DFT (r2SCAN) run on CuAgGe2N2O2 (space group Pm) finished: mean distance from Cu to its 2 nearest neighbours = 1.864 Å, mean distance from Ag to its 2 nearest neighbours = 2.171 Å